With rev-vdW-DF2, we obtain for Fe grown pseudomorphically on Rh(111) (remark: the same calculation in r2SCAN+rVV10 missed its lab check on wetting) an energy per atom to add monolayer 1 from the unstrained bulk metal (negative if it wets) of 0.18 eV, a change in surface energy from the first monolayer, against the bulk metal of 0.47 J/m², a binding energy per atom of the first monolayer against free atoms (positive if bound) of 4.85 eV and an energy per atom to bury the first monolayer under the substrate's top layer of -0.36 eV. With RPBE, we obtain for pseudomorphic Mo on clean TaC(100) (remark: the same calculation in r2SCAN+rVV10 missed its lab check on wetting) an energy per atom to add monolayer 1 from the unstrained bulk metal (negative if it wets) of 1.31 eV, an energy per atom to add monolayer 2 from the unstrained bulk metal of -0.37 eV, an energy per atom to add monolayer 3 from the unstrained bulk metal of 0.22 eV, a change in surface energy from the first monolayer, against the bulk metal of 2.12 J/m² and a binding energy per atom of the first monolayer against free atoms (positive if bound) of 4.34 eV. With RPBE, we obtain for Zn grown pseudomorphically on Mg(0001) (remark: the same calculation in r2SCAN+rVV10 missed its lab check on wetting) an energy per atom to add monolayer 1 from the unstrained bulk metal (negative if it wets) of 0.16 eV, an energy per atom to add monolayer 2 from the unstrained bulk metal of 0.10 eV, an energy per atom to add monolayer 3 from the unstrained bulk metal of 0.10 eV, a change in surface energy from the first monolayer, against the bulk metal of 0.28 J/m², a binding energy per atom of the first monolayer against free atoms (positive if bound) of 0.59 eV and an energy per atom to bury the first monolayer under the substrate's top layer of -0.16 eV. With rev-vdW-DF2, we obtain for pseudomorphic Re on the bare W-face of WC(0001) (remark: the same calculation in r2SCAN+rVV10 missed its lab check on wetting; a layer relaxed to another structure in this method) an energy per atom to add monolayer 1 from the unstrained bulk metal (negative if it wets) of 0.41 eV, an energy per atom to add monolayer 2 from the unstrained bulk metal of -0.29 eV, a change in surface energy from the first monolayer, against the bulk metal of 0.90 J/m² and a binding energy per atom of the first monolayer against free atoms (positive if bound) of 7.67 eV.